r2SCAN + a Boltzmann size-effect model run on RhSi in Pnma, (100) top surface, current along [010], single crystal with fully diffuse surfaces (remark: not checked against measurements; its bulk resistivity comes from a calculation that missed its lab check) finished: thin-film resistivity at 295 K and 5 nm thickness = 30.4 micro-ohm cm, thin-film resistivity at 295 K and 10 nm thickness = 26.8 micro-ohm cm, thin-film resistivity at 295 K and 20 nm thickness = 25.2 micro-ohm cm
rev-vdW-DF2 run on Al(acac)(CH3)* → Al(CH3)* + acac* on the Al/Sc-terminated Al3Sc(111) surface, acac: acetylacetonate (remark: this method puts whole depositions too far uphill) finished: reaction energy E_rxn, non-interacting separate adsorbates = 0.13 eV
collision-limit rate theory on CCSD(T)//ωB97X-D3(BJ) run on metathesis reaction AlF3 + TiCl4 → AlClF2 + TiCl3F in the gas phase (remark: not checked against measurements; no saddle was found, and the real rate may be far lower) finished: log10 of the upper-bound bimolecular rate constant in cm³/(molecule·s) at 100 °C (high-pressure limit) = -10.0, log10 of the upper-bound bimolecular rate constant in cm³/(molecule·s) at 200 °C (high-pressure limit) = -9.8, log10 of the upper-bound bimolecular rate constant in cm³/(molecule·s) at 300 °C (high-pressure limit) = -9.7, log10 of the upper-bound bimolecular rate constant in cm³/(molecule·s) at 400 °C (high-pressure limit) = -9.6
ωB97X-D3(BJ) run on gaseous IrHCl3, name: trichlorohydridoiridium finished: Hirshfeld partial charge on iridium = 0.33 e, Hirshfeld partial charge on hydrogen = 0.04 e, minimum Hirshfeld charge on a single Cl atom = -0.15 e, highest Hirshfeld charge on any Cl atom = -0.07 e, Ir Hirshfeld spin population = 0.61, H Hirshfeld spin population = -0.01
r2SCAN with semicore states run on amorphous In-Ga mixed oxide with a molar In-to-Ga ratio of 1:2, O atom (bonded to 1 In and 2 Ga at 1.85 to 2.18 Å), defect-free, quenched sample 1 (remark: such values missed their lab check; a learned potential made the glass) finished: ¹⁷O quadrupole coupling C_Q (eQV_zz/h) = 4.94 MHz
ωB97X-D3(BJ) run on gaseous GeHBr⁻, doublet, anion of: bromogermylene finished: Ge–H separation = 1.610 angstrom, Ge–Br separation = 2.505 angstrom, Br-Ge-H bond angle = 92 deg
HSE06 (relaxed in HSE06) run on Cl_O defect in a-In-Ga-Zn-O with a cation ratio of In:Ga:Zn = 2:3:1, at an O site originally bonded to Ga at 1.86 Å, Zn at 2.05 Å, In at 2.10 Å, In at 2.30 Å, Fermi level at the conduction band minimum, against ½Cl2 and ½O2 (remark: a learned potential made the glass; not checked against measurements; one site in one model; the ion has left its site, so it's more like an interstitial near a neutral vacancy) finished: charged-state formation energy (q = -1) = 3.24 eV
RPBE on rescaled r2SCAN geometries run on titanium aluminide in P4/mmm, #123, boron trapped by the aluminum vacancy, B next to 8 Ti and 4 Al, including the vacancy's formation, B taken from B2H6 with release of H2, removed Al referred to the pure element (remark: not checked against measurements; run without spin, though r2SCAN would give the crystal moments) finished: heat of solution without zero-point correction = 1.88 eV, ΔE_sol (with r2SCAN ZPE correction) = 1.48 eV
PBEsol (partly with r2SCAN force constants) + T-matrix and Boltzmann transport run on zinc-blende InP in F-43m, Re on In's site, neutral, 1e20 defects/cm³ (remark: the same calculation in r2SCAN missed its lab check; from a small supercell, whose images affect the defect strongly) finished: k_L (T = 200 K) = 39.5 W m⁻¹ K⁻¹, k_L (T = 400 K) = 20.6 W m⁻¹ K⁻¹, k_L (T = 600 K) = 13.4 W m⁻¹ K⁻¹
HSE06 on r2SCAN geometries run on amorphous Ga-Zn mixed oxide with a molar Ga-to-Zn ratio of 1:5, Zn atom (bonded to 4 O at 1.89 to 2.10 Å) (the lower in coupling of 2 such), defect-free, quenched sample 2 (remark: such values missed their lab check; a learned potential made the glass) finished: ⁶⁷Zn NQCC (C_Q) = -21.0 MHz
r2SCAN+rVV10 run on self-standing CeO2(110) film of 8 cationic layers derived from the bulk Fm-3m fluorite structure, with 2 × (O replaced by NH) on each face per 42 Å² cell (remark: not checked against measurements; sensitive to the arrangement of H; the k-mesh can miss a band edge) finished: E_vac − E_CBM(bulk) averaged over both faces = 3.33 eV
r2SCAN-D4//ωB97X-D3(BJ) run on gas-phase dissociation HfF(NMe2)3 → Hf(NMe2)3 + F (remark: not checked against measurements) finished: bond cleavage energy at 0 K = 7.04 eV
optB88-vdW//rev-vdW-DF2 run on SiH3SiH adsorbate on Ni-terminated δ-Ni2Si(100) (lattice axes b < a < c) (remark: the same calculation in rev-vdW-DF2 missed its lab check) finished: formation energy with SiH4(g) and H2(g) as reference states = -1.85 eV
LAK run on O interstitial in an O-enriched TiN(001)/a-HfO2/TiN(001) stack (+5.2 O/nm²), 1.8 Å from the electrode's outer plane at interface 2, 8.6×10¹³ per cm² (remark: one site in one model; the defect moves or rebonds away from this site; includes a wider rearrangement of the stack; not checked against measurements) finished: E^f at E_F of the metal electrode, vs. O2 molecules = -1.62 eV
DFT (r2SCAN) run on half-Heusler MgCuSb in F-43m finished: length of lattice vector a = 6.186 angstrom; vs experiment: a = 6.15 Å
r2SCAN ΔSCF on r2SCAN+rVV10 geometries run on a-SiO2 with OH coverage of 4.1 nm⁻², N atom (in C12H33HfN4; bonded to H, 2 C and Hf; donating an H bond to O) of reacted Hf(NEtMe)4 (turned into C12H33HfN4 (with H from the slab, on O)), coverage 0.69 per nm² (remark: not checked against measurements; one small patch, and a learned potential made the glass; the surface is metastable, as it has a lower form; other products may be lower) finished: N 1s BE shift with respect to N attached to 2 C and one Hf in gas-phase tetrakis(ethylmethylamino)hafnium = 1.94 eV, ΔBE_initial-state(N 1s) vs. N bonded to 2 C and Hf in Hf(NEtMe)4(g) = 1.98 eV, relaxation contribution to the N 1s chemical shift, referenced to N bonded to 2 C and one Hf in the free Hf(NEtMe)4 molecule = -0.04 eV
r2SCAN+rVV10 run on amorphous-phase AlN, reaction Al-N + HBr → Al-Br + H-N of one molecule with one Al-N bond, at one 2.06 Å bond picked as typical, with the attacked Al bonded to 4 N, and the leaving N to 5 Al at angles of 90°, 96°, 110° and 154° to the bond, in the product (remark: a learned potential made the glass; other bonds change too; the molecule falls apart with no barrier; the attacked bond doesn't fully break) finished: partial charge of the attacked aluminum from Bader analysis = 2.39 e, Bader effective charge of the departing N atom = -2.05 e, partial charge (Bader) on the molecule's Br = -0.86 e, net Bader charge on the transferring H = 0.38 e
ωB97M-V//r2SCAN+rVV10 run on amorphous Al2O3 with 7.2×10¹⁴ OH/cm², reaction AlMe3 → AlMe2* + Me* (AlMe3 = trimethylaluminium) at a full inhibitor layer of aniline (bound by aniline + OH* → C6H6N* + H2O; 4.5 per nm²), less one molecule per cell,, 1.11 nm² cell (remark: not checked against measurements; one patch of a glass that a learned potential made; the slab has a lower form) finished: TS energy relative to separated reactants = -0.72 eV, transition-state energy relative to the adsorbed state = 0.38 eV, change in transition-state energy due to the inhibitor (inhibited − uninhibited, most favorable site on each) = 0.56 eV, ΔE_rxn (separated reactants → adsorbed products) = -1.44 eV
scalar-relativistic r2SCAN run on an isolated pair of neutral Li and N atoms, lowest electronic state found, classical scattering by the repulsive part of the potential, by centre-of-mass energy (remark: not checked against measurements) finished: MTCS at 100 eV = 0.744 Å², MTCS at 300 eV = 0.332 Å², MTCS at 1000 eV = 0.112 Å², MTCS at 3000 eV = 0.0306 Å²
PBEsol ΔSCF on r2SCAN geometries run on monoclinic ZrO2 in P21/c, Cl on O's site next to a vacancy of O, charge +3, on the O site with 3 Zr at 2.05 to 2.16 Å, atom: Cl with 4 Zr at 2.51 to 2.86 Å and 6 O at 2.64 to 3.11 Å, part of the defect (remark: such values missed their lab check, which had only other elements) finished: Cl 2p BE shift referenced to the chlorine-on-oxygen defect with charge +1 = 0.68 eV
DFT (r2SCAN) run on Ni-for-Al substitution at the Σ5 (310)[001] symmetric tilt grain boundary in NiAl of CsCl type, substituting on the most open Al site, one antisite atom per 0.78 nm² (remark: not checked against measurements) finished: energy change on moving the solute from a substitutional site in bulk NiAl to the segregation site = 0.07 eV
r2SCAN+rVV10 run on MgCl2(10-14), top Mg atom (originally bonded to 5 Cl) carrying 1 Me2amd (the surface has 1 Cl fewer; Me2amd = N,N'-dimethylacetamidinate), 1.56 nm² cell finished: net Bader charge on the Mg atom = 1.74 e, total net charge on the ligands (Bader) = -0.83 e, Δz(Mg), outward positive = 0.41 angstrom, bond length from the Mg atom to its nearest bonded surface atom = 2.48 angstrom, residual coordination number of the Mg atom to the surface = 4
hybrid DFT (HSE06) run on IGZO in P2/m, #10, complex formed by Hf at the In position and an O interstitial, Ga and Zn ordered in rows, charge 0, spin 1/2, on the In site with 6 O at a mean 2.19 Å, about Cs symmetry, nucleus: O with 1 Zn at 1.98 Å and 3 In at 2.09 to 2.21 Å, 2.51 Å from the atom with the most spin, mean of 2 alike (remark: this charge is never the stable one) finished: principal component of A(¹⁷O) with the smallest absolute value = -8.64 MHz, intermediate-magnitude principal value of the ¹⁷O hyperfine tensor = -8.88 MHz, ¹⁷O principal hyperfine coupling constant (largest in magnitude) = -23.9 MHz, core-polarisation term of the isotropic ¹⁷O HFCC = 3.88 MHz
scalar-relativistic r2SCAN run on an isolated pair of neutral Y and Ru atoms, lowest electronic state found, head-on collision, by centre-of-mass energy (remark: not checked against measurements) finished: r_min at 1 eV = 1.649 angstrom, r_min at 3 eV = 1.601 angstrom, r_min at 10 eV = 1.493 angstrom, r_min at 30 eV = 1.335 angstrom, r_min at 100 eV = 1.115 angstrom, r_min at 300 eV = 0.903 angstrom